{"formula": "OH-terminated α-cristobalite SiO₂(101) with 4.9 single Si-OH groups per nm²", "case": "band of the O-H stretch of weakly hydrogen-bonded OH bonded to Si (one mode per cell) at the reacting site after the step O-H* + SiMe3(NEt2) → O-SiMe2(NEt2)* + CH4, simulation cell of 1.6 nm²", "xc": "GGA-PBEsol", "remark": "not checked against measurements; the product may have lower forms", "IR intensity per cell with the field normal to the surface [km/mol]": 3.9}